[rev-vdW-DF2] HNMe2-adsorbed clean Cu(110) slab, molecular adsorbate, areal density 0.93 nm⁻² (remark: the same calculation in r2SCAN+rVV10 missed its lab check): adsorption energy (negative if bound) = -1.10 eV
[rev-vdW-DF2] hydroxylated α-Al2O3(0001), with 15.3 bridging OH per nm², band of the O-H stretch of OH bonded to Mo (one mode per cell) at the reacting site after the step O-MoCl4* + H2O → O-MoCl3(OH)* + HCl (earlier: MoCl5 binds at O-H and loses Cl as HCl), 1.4 nm² cell (remark: such values missed their lab check in r2SCAN+rVV10; the product may have lower forms): harmonic wavenumber = 3555 cm-1
[RPBE//r2SCAN+rVV10] bare bixbyite In2O3(111), etch step *OH + *OH → *O + H2O(g) (H2O forming from OH and a neighbouring OH; once the site has reacted with 2 HBr), 1.78 nm² cell (remark: not checked against measurements; other bonds change too; the initial surface may have a lower form): reaction energy (to the separated products, at the best site found) = 1.50 eV
[harmonic transition-state theory on r2SCAN+rVV10//rev-vdW-DF2] the reaction Hf(CH3)(Cp)* → Hf(Cp)* + CH3* on Hf/N-terminated HfN(100) (remark: the same calculation in rev-vdW-DF2 missed its lab check on barriers): log10 of the forward rate constant in s⁻¹ (200 °C) = -0.3, log10 of the forward rate constant in s⁻¹ (300 °C) = 2.0, log10 of the forward rate constant in s⁻¹ (400 °C) = 3.6, log10 of the backward rate constant in s⁻¹ (300 °C, per site at unit coverages) = 7.2
[transition-state theory with Eckart tunneling on PBE0-D3(BJ)//ωB97X-D3(BJ)] exchange reaction W(CH3)3Br2(g) + Al(CH3)3(g) → W(CH3)4Br(g) + Al(CH3)2Br(g) (remark: not checked against measurements; overstated, as the saddle lies below the reactants; strong spin-orbit coupling is left out): log10 of the rate constant in cm³ molecule⁻¹ s⁻¹ (100 °C, high-pressure limit) = -14.6, log10 of the rate constant in cm³ molecule⁻¹ s⁻¹ (200 °C, high-pressure limit) = -14.7, log10 of the rate constant in cm³ molecule⁻¹ s⁻¹ (300 °C, high-pressure limit) = -14.7, log10 of the rate constant in cm³ molecule⁻¹ s⁻¹ (400 °C, high-pressure limit) = -14.7
[GGA-PBEsol] Sb at the coincidence interface of Cu(111) with Ta-terminated trigonal Ta2N(0001), one solute atom per 0.72 nm², matched at 13:9 surface cells, rotated by 13.9°, Ta2N strained by -1.2% and -1.2% (remark: the same calculation in r2SCAN missed its lab check; an idealized interface, with no sites tried inside the Ta2N; the conductor would break within itself first): Rice-Wang change in the work of separation per solute atom (negative if embrittling) (solute on the Ta2N fracture surface) = -2.33 eV
[RPBE//rev-vdW-DF2] SiH2I on the Si-terminated PtSi(011) surface (axes b < a < c) with a precoverage of 17.7 Pt per nm², slab cell with a surface area of 1.58 nm² (remark: the same calculation in rev-vdW-DF2 missed its lab check on clean surfaces; the surface itself rearranges; an adsorbed state may be short-lived): formation energy (against SiH4(g), HI(g) and H2(g)) = -1.73 eV, change in adsorption energy from the clean surface (positive if weaker) = -0.50 eV
[GGA-PBEsol] antipolar o-HfO2 (Pbca) doped with 6.25 cat.% Y and with H on 3.12% of the anion sites, relaxed lattice parameters and positions (zero stress), one Hf30Y2O62H2 SQS, no configurational averaging (remark: not checked against measurements): energy relative to the polar Pca21 phase = -12.9 meV per formula unit
[HSE] monoclinic zirconium(IV) oxide [No. 14], Te_O center, charge +1, spin 1/2, on the O site with 3 Zr at a mean 2.09 Å, about C1 symmetry, nucleus: O with 3 Zr at 2.05 to 2.18 Å, 3.24 Å from the atom with the most spin (remark: this charge is never the stable one): isotropic ¹⁷O hyperfine coupling a = -5.74 MHz, axial ¹⁷O hyperfine coupling b (A∥ = a + 2b) = -2.64 MHz, quadrupole coupling eQVzz/h of ¹⁷O = -0.83 MHz, field-gradient asymmetry η = 0.52, net spin on the atom (in its Voronoi cell) = 0.027 electrons, net s spin on the atom (in its PAW sphere) = 0.001 electrons
[HSE06 on r2SCAN+rVV10 geometries] 2H-WS2 (P63/mmc) with a substitutional Ti_W density of 7.7×10²⁰ cm⁻³ (4.17% of the W sublattice), neutral dopants periodically arranged in the layered bulk, cell fixed to the undoped r2SCAN+rVV10 one, spin-orbit interaction omitted (remark: not checked against measurements): computed band gap of the undoped host = 1.576 eV, computed gap between the doped cell's filled and empty bands (at the sampled k-points) = 0.281 eV
[rev-vdW-DF2 on r2SCAN+rVV10 geometries] La2Hf2O7 in the amorphous state, reaction Hf-O + HF → Hf-F + H-O of one molecule with one Hf-O bond, at one 2.03 Å bond of the attacked HfO6 unit, selected for low transition-state energy, the leaving O bound to 1 Hf and 3 La at 87°, 95° and 96° from the bond (remark: the same calculation in r2SCAN+rVV10 missed its lab check on reaction energies; a learned potential made the glass; other bonds change too; the search is unsure in glasses with a metal; the molecule falls apart with no barrier; the attacked bond doesn't fully break; the energy may include a settling of the glass): reaction energy (from the free gas and the empty glass, negative if favourable) = -1.21 eV
[r2SCAN+rVV10] diamond(100)-(2×1), with one H on each dimer atom, after replacing 4.0 H per nm² by Br, removal of one surface atom as CBr2(g), 1.01 nm² slab cell (remark: not checked against measurements; an upper bound): removal energy (at the easiest site found, with any ligands taken from the surface) = 9.80 eV